Simulation summary

C3 Nb1 Ta2 [#164] by MACE-MPA-0 (machine-learned potential) => G_Hill 204.0 GPa, Young's modulus E in the Hill approximation 516.2 GPa, elastic tensor component C11 625.4 GPa, elastic tensor component C12 218.4 GPa, elastic tensor component C13 253.6 GPa, elastic tensor component C33 597.9 GPa
Ag1 Au1 Bi2 K4 [#12], (100)-plane biaxial strain: +1% by r²SCAN => unit cell dimension a 8.151 Å, lattice constant b 10.77 Å, unit cell dimension c 6.534 Å, density 5.091 g/cm3, average nearest-neighbor distance ⟨d_NN⟩ 3.207 Å, shortest bond length from Au to its first coordination sphere 2.761 Å